First-principles data

compound  system  functional  remark  out-of-plane IR intensity per cell [km/mol]
Si(110) surface with all other sites capped by H  band of the rock of GeH2 bonded to Ge and Si (mixed with the rock of GeH3 bonded to Ge; one mode per cell) at the reacting site after the step Ge2H6(g) → Ge2H5* + H* (at two bonded surface atoms (bare Si and bare Si)), slab model with a cell area of 1.3 nm²  r2SCAN+rVV10  not checked against measurements; the product may have lower forms; less sure, as it couples to atoms that were held  0.0
α-cristobalite SiO2(101) with 4.9 single silanols per nm²  band of the torsion of OH bonded to Si (one mode per cell) at the reacting site after the step O-MoCl4* + SiH4 → O-MoHCl3* + SiH3Cl (earlier: MoCl5 binds at O-H and loses Cl as HCl), 1.6 nm² cell  r2SCAN+rVV10  not checked against measurements; noisy force constants; the product may have lower forms  1.7
β-Si3N4(0001) with 6.0 NH2 and 6.0 NH per nm²  band of the antisymmetric N-C stretch of CH3 bonded to N (one mode per cell) at the reacting site after the step N-H* + Mo(NtBu)2(NMe2)2 → N-Mo(NtBu)2(NMe2)* + HNMe2, 1.5 nm² cell  rev-vdW-DF2  not checked against measurements; the product may have lower forms  0.3